{"formula": "Ca2YZn3", "sg": "Cmmm", "xc": "r2SCAN", "remark": "metallic, and in good metals electrons carry most of the heat", "bulk over shear modulus": 1.48, "longitudinal sound speed [km/s]": 4.46, "transverse sound speed [km/s]": 2.66, "mean sound speed [km/s]": 2.94, "Debye temperature [K]": 305, "minimum lattice thermal conductivity [W/(m K)]": 0.66}
{"formula": "Zr2V3Co intermetallic", "sg": "R-3m", "xc": "r2SCAN", "remark": "metallic, and in good metals electrons carry most of the heat", "bulk over shear modulus": 2.90, "longitudinal sound speed [km/s]": 5.88, "transverse sound speed [km/s]": 2.86, "mean sound speed [km/s]": 3.21, "Debye temperature [K]": 381, "minimum lattice thermal conductivity [W/(m K)]": 1.0}